{"compound": "monoclinic Sb₄GaVO₁₀", "space_group": "Cm", "system": "-1.6% biaxial strain in the (001) plane", "method": "DFT-PBE", "volume [Å³ per atom]": 15}
{"compound": "monoclinic WMo₂S₆", "space_group": "Cm", "system": "+1.5% uniaxial strain along [010], other dimensions held", "method": "HSE06@PBE", "remark": "doubtful: the k-points may have missed a band edge, or a crossing of bands", "calculated band gap [eV]": 1.3}
{"compound": "rhombohedral TiCoNiSi₃", "space_group": "R3m", "system": "-1% biaxial strain in the (0001) plane", "method": "DFT-PBE", "density of states within about 0.2 eV of the Fermi energy [states/eV per atom]": 0.457, "E_strain [meV/atom]": 2.378, "average in-plane stress (σxx + σyy)/2 (tensile > 0) [GPa]": -2.554}
{"compound": "cubic Na₂KScF₆", "space_group": "Fm3̄m", "method": "DFT-PBEsol", "cell length a [Å]": 8.855, "density ρ [g/cm3]": 2.335, "average nearest-neighbor distance [Å]": 2.268}